1. amorphous In-Ga oxide (In:Ga = 3:1), Ga atom (bonded to 4 O; 3.82 Å from the defect) at an O vacancy (charge +2; the missing O was bonded to 3 In; nearest metals In at 2.2 Å, In at 2.3 Å, In at 2.4 Å, Ga at 3.6 Å and Ga at 3.8 Å): r2SCAN (remark: such values missed their lab check; a learned potential made the glass; includes a lasting rearrangement of the glass) ⁷¹Ga quadrupolar coupling constant C_Q -15.2 MHz, quadrupolar asymmetry parameter ηQ 0.44
2. amorphous Ga2O3, Ga atom (bonded to 4 O; to 5 O without the defect; 2.10 Å from the defect) at an O vacancy (charge +2; the missing O was bonded to 3 Ga; nearest metals Ga at 1.7 Å, Ga at 2.1 Å, Ga at 2.8 Å, Ga at 3.1 Å and Ga at 3.6 Å): r2SCAN (remark: such values missed their lab check; a learned potential made the glass; includes a lasting rearrangement of the glass) ⁷¹Ga quadrupolar coupling constant C_Q -12.9 MHz, quadrupolar asymmetry parameter ηQ 0.41